formula & system & functional & remark & result \\
\hline
bare C54 TiSi2(001) surface & (benzene)(1,3-cyclohexadiene)ruthenium adsorbed, supercell area of 1.57 nm² & r2SCAN+rVV10 & the adsorbed molecule has a nearly broken bond; the slab has a lower form & change in the cell's dipole moment on adsorption (positive if its positive end points outward) 0.12 e Å; change in work function on adsorption -0.17 eV; zero-point correction to the adsorption energy -0.05 eV; harmonic entropy of adsorption (250 °C, 1 bar) -213 J/(mol K) \\
amorphous SiO2 with 4.1 OH per 100 Å² of surface & reaction O-H* + RuCpEt(CO)2 → O-RuEt(CO)2* + CpH (RuCpEt(CO)2 = dicarbonyl(cyclopentadienyl)(ethyl)ruthenium) at a full inhibitor layer of bis(dimethylamino)dimethylsilane (bound by SiMe2(NMe2)2 + H* → SiC4H12N* + C2H7N; 2.1 per nm²), surface cell area 1.45 nm², p = 10 Pa & transition-state theory on rev-vdW-DF2//r2SCAN+rVV10 & not checked against measurements; an unconfirmed saddle; one patch of a glass that a learned potential made; the slab has a lower form; with estimated vibrations & Arrhenius activation energy of the reaction from the adsorbed state (250 °C) 2.34 eV; log10 of the rate constant of the reaction from the adsorbed state in s⁻¹ (250 °C) -10.6; log10 of the reverse rate constant in s⁻¹ (250 °C) 12.1; log10 of the reaction probability per collision (250 °C) -22.7 \\
bare Ru(0001) slab & reaction Ru(EtCp)2 → C14H17Ru* + H* (by C-H scission; Ru(EtCp)2 = bis(ethylcyclopentadienyl)ruthenium) at a full inhibitor layer of (diethylamino)trimethylsilane (bound by SiMe3(NEt2) → SiC7H18N* + ½ H2; 1.9 per nm²), less one molecule per cell,, surface cell area 1.57 nm², p = 10 Pa & transition-state theory on r2SCAN+rVV10 & not checked against measurements; an unconfirmed saddle; the inhibitors move aside, over an unknown barrier; with estimated vibrations & Arrhenius activation energy of the reaction from the adsorbed state (250 °C) 0.81 eV; log10 of the prefactor of the reaction from the adsorbed state in s⁻¹ (250 °C) 13.1; log10 of the rate constant of the reaction from the adsorbed state in s⁻¹ (250 °C) 5.3; log10 of the reverse rate constant in s⁻¹ (250 °C) 6.0; log10 of the reaction probability per collision (250 °C) 0.0 \\
H-covered Si0.5Ge0.5(100)-(2×1) in which both atoms of every dimer carry one H each & (cyclopentadienyl)tris(dimethylamido)hafnium adsorbed, surface cell area 1.22 nm², p = 10 Pa & transition-state theory on rev-vdW-DF2//r2SCAN+rVV10 & not checked against measurements; one random arrangement of the alloy & log10 of the equilibrium fractional coverage by the intact molecule, ignoring reactions (250 °C) -9.8 \\
bare W(110) slab & triisobutylaluminium adsorbed, supercell area of 1.48 nm² & r2SCAN+rVV10 & - & shortest distance from the molecule's Al to the surface's W 2.71 Å \\
hydroxyl-covered (-111) face of monoclinic-phase HfO2 with 2.3 singly coordinated and 2.3 bridging OH species per nm² & reaction O-H* + MoF6 → O-MoF5* + HF (with that O pulled off the surface), surface cell area 1.31 nm², p = 10 Pa & transition-state theory on HSE06-D3(BJ)//r2SCAN+rVV10 & r2SCAN+rVV10 missed its lab check on sticking probabilities; a lower path may exist; with estimated vibrations & log10 of the reverse rate constant in s⁻¹ (250 °C) 8.8; log10 of the reaction probability per collision (250 °C) 0.0 \\
bare NiSi(010), in the setting Pnma, whose b is the shortest axis versus amorphous SiO2 with 4.1 OH per nm² & initial uptake of (cyclopentadienyl)tris(dimethylamido)hafnium with no inhibitor, at 10 Pa precursor & transition-state theory on r2SCAN+rVV10 (no better than guessing on published processes) & this method missed its lab check on sticking probabilities; first steps on ideal surfaces, not a film's selectivity; one patch of a glass that a learned potential made; the slab has a lower form; this approach missed its lab check on selectivity; uptake on NiSi(010) may be too high & log10 of the uptake rate on NiSi(010) over that on SiO2 (150 °C) 0.0; log10 of the uptake rate on NiSi(010) over that on SiO2 (250 °C) -0.4 \\
(110)-oriented Mo with a (2×1) superstructure of O in threefold hollows (one O per two surface Mo atoms) & tricarbonyl(trimethylenemethane)ruthenium adsorbed on a full inhibitor layer of butanethiol (bound by BuSH → C4H9S* + ½ H2; 5.0 per nm²), supercell area of 1.82 nm² & optB88-vdW//r2SCAN+rVV10 & not checked against measurements & molecular adsorption energy (negative if bound) -0.73 eV \\